Calculated properties

## Ti2InSi in P4/mmm
PBEsol results
calculated electronic band gap: 0.00 eV

## W2Ru5Co in Amm2, #38
r2SCAN results
average volume per atom: 13.6 Å3/atom

## Hg2CaGe in Fm-3m, #225
HSEsol results
remark: doubtful: the cell is unstable against strain in DFT
bulk modulus B: 55 GPa

## La2CuAu3Sb4 in P-4m2, #115
r2SCAN results
remark: doubtful
DOS near EF (about ±0.2 eV): 0.288 states/eV per atom

## Mg2Zn3S2Te3 in R3m, #160, -2% uniaxial strain along [1-100]
PBEsol results
direction-averaged hole mass mh (harmonic mean): 0.272 mₑ
strain energy per atom: 1.935 meV atom⁻¹
applied uniaxial stress (σ > 0 for tension): -1.146 GPa

## InAlSe2 in I-42d, #122, at 1 GPa
HSE06 results
effective mass of electrons: 0.32 mₑ

## TiRhCoIn in I-4m2, #119
r2SCAN results
DOS near EF (about ±0.4 eV): 0.357 states/eV per atom
max. atomic spin moment ms: 1.483 μ_B

## InSH in Pm
r²SCAN+D3(BJ) results
effective mass of electrons: 0.33 mₑ

## TaVAl6 in Cmmm, #65, -1% biaxial strain in the (010) plane
PET-OMat-S (machine-learned potential) results
average volume per atom: 15.2 Å3/atom

## HfTi4MoSi4 in P4/m, #83, -1.2% uniaxial strain along [110]
r2SCAN results
average volume per atom: 15.3 Å3/atom

## AsSeF in P63mc
r2SCAN results
formation energy per atom: -0.91 eV/atom

## VFeCoAg in Pmmm, #47
MVS results
remark: doubtful
total magnetic moment per atom: 0.25 μ_B/atom